compound	case	theory	remark	net growth per cycle (GPC) of Mo at 400 °C [atoms/nm²]	net growth per cycle (GPC) of Si at 400 °C [atoms/nm²]
thermal ALD MoSi<sub>2</sub> grown on Si-terminated (10-11) hexagonal MoSi<sub>2</sub> with MoF<sub>5</sub>, SiCl<sub>4</sub> and H<sub>2</sub> dosed in that order	doses: 10 Pa for 2 s then 100 Pa for 10 s then 100 Pa for 10 s, with 5 s purges	a mean-field microkinetic model on rev-vdW-DF2 (worse than guessing on published processes)	this model missed its lab check; saturation is unsure, as dense layers rebuild the surface; self-limited growth, off the film's composition	0.99	0.00